DFT results

* Pb2CdSe2Te (P3m1): DFT (r2SCAN) harmonic average of the effective mass of holes over crystal directions 0.461 m_0
* W2Ti2CuAl3 (P4mm): hybrid DFT (HSE06) average DOS within approximately ±0.2 eV of the Fermi level 0.573 states/eV per atom
* Y2La2ON3 (Pm): DFT (r2SCAN) incompressibility 147 GPa
* Pb4GeCSn2 (R3m): DFT-PBEsol volume per atom 31.6 A^3/atom
* MgPtCu4 (F-43m): TPSS volume per atom 13.1 A^3/atom
* Zr2Ti2SiGe (Imma): DFT-PBEsol longitudinal wave speed c_L in a polycrystal 6.049 km/s, transverse acoustic velocity v_T in polycrystalline form 3.172 km/s, θ_D from elastic constants 407.7 K
* V2Ru3Zn (P4/mmm), -2.4% uniaxial strain along [001]: HSE12 calculated band gap E_g 0.00 eV
* VCu2 (Immm): MACE-MPA-0 (machine-learned potential) incompressibility 150 GPa
* MgHgZn2Se4 (I-42m): MS0 enthalpy of formation -0.74 eV/atom
* chalcopyrite Ga0.5Al0.5N: PBEsol on HSE06 bands with spin–orbit coupling (remark: doubtful) one-third of the trace of the hole mobility tensor at 300 K 44.77 cm²/(V s), μ_h,ab (300 K) 44.03 cm²/(V s), hole mobility along the c axis at 300 K 46.25 cm²/(V s); vs experiment: Ga0.5Al0.5N (alloy, wurtzite, P63mc): hole mobility 2.7 cm²/(V s) (film, 2.2e+17 carriers per cm³, p-type, Mg-doped, on AlN/sapphire template)
* Cu2AlBS4 (I-4): DFT-PBEsol lowest optical phonon frequency at Γ (imaginary shown as negative) 89.80 1/cm
* Sc2Se2Te (Immm), at 4 GPa: MACE-MPA-0+D3(BJ) (machine-learned potential) volume per atom 23.4 A^3/atom